Simulation summary

We ran r²SCAN+rVV10 with HSE06 band edges on BiI3 on MoSe2 (remark: this method failed a lab check: barrier for holes) and found that its hole barrier from the lower sheet into the upper is 1.19 eV. We ran HSE06 + SOC on In0.5625Ga0.4375As/In0.875Ga0.125As on InP(001) and found that its electron barrier from the first layer into the second is -0.135 eV, its hole barrier from the first layer into the second is -0.0962 eV, its theoretical first layer's gap is 0.601 eV and its theoretical second layer's gap is 0.369 eV.